First-principles data

Ag$_{4}$O$_{3}$S$_{3}$ [P1], (100) plane strained biaxially by +1%
functional: r2SCAN
lattice constant a: 4.117 angstrom
lattice parameter b: 6.001 angstrom
lattice parameter c: 7.399 angstrom
crystallographic density D$_{x}$: 5.691 g/cm³
mean NN distance: 2.117 angstrom
minimum distance from Ag to its nearest neighbors: 1.993 angstrom

Sc2InAlN4 [P2/m]
functional: PBEsol
lattice constant a: 5.346 angstrom
lattice parameter b: 3.154 angstrom
lattice parameter c: 5.465 angstrom
crystallographic density D$_{x}$: 5.505 g/cm³
mean NN distance: 2.176 angstrom
lattice angle β of the conventional cell: 109.6 degrees

CaPb$_{2}$SnTe$_{4}$ [P4/mmm], (001) plane strained biaxially by -2.4%
functional: r2SCAN
lattice constant a: 4.456 angstrom
lattice parameter c: 13.05 angstrom
crystallographic density D$_{x}$: 6.947 g/cm³
mean NN distance: 3.151 angstrom
minimum distance from Ca to its nearest neighbors: 3.151 angstrom
distance from calcium to the furthest atom in its first coordination sphere: 3.273 angstrom

BiI$_{2}$O$_{2}$Y [P4mm], (001) plane strained biaxially by +3%
functional: r2SCAN+D3(BJ)
lattice constant a: 4.073 angstrom
lattice parameter c: 8.997 angstrom
crystallographic density D$_{x}$: 6.495 g/cm³
mean NN distance: 2.670 angstrom
minimum distance from O to its nearest neighbors: 2.278 angstrom
distance from oxygen to the furthest atom in its first coordination sphere: 2.355 angstrom

NaAsSe2 [R-3m]
functional: PBEsol
lattice constant a: 3.880 angstrom
lattice parameter c: 20.83 angstrom
crystallographic density D$_{x}$: 4.694 g/cm³
mean NN distance: 2.768 angstrom

Al$_{2}$BGaP$_{4}$ [R3m]
functional: r2SCAN
lattice constant a: 3.711 angstrom
lattice parameter c: 36.83 angstrom
crystallographic density D$_{x}$: 2.931 g/cm³
mean NN distance: 2.219 angstrom

dinickel boride [I4/mcm], under uniaxial strain of +2.4% in the [001] direction
functional: r2SCAN
lattice constant a: 4.896 angstrom
lattice parameter c: 4.315 angstrom
crystallographic density D$_{x}$: 8.231 g/cm³
mean NN distance: 2.112 angstrom
minimum distance from Ni to its nearest neighbors: 2.112 angstrom
distance from nickel to the furthest atom in its first coordination sphere: 2.730 angstrom
experimental value: unstrained Ni2B (CuAl2 type, I4/mcm): a = 4.993, c = 4.249 Å, density 7.9 g/cm³

Sr2MgSb2 [Cmc21], -2.4% uniaxial strain along [001]
functional: HSE06
lattice constant a: 4.794 angstrom
lattice parameter b: 17.98 angstrom
lattice parameter c: 7.839 angstrom
crystallographic density D$_{x}$: 4.356 g/cm³
mean NN distance: 3.050 angstrom
minimum distance from Sb to its nearest neighbors: 2.843 angstrom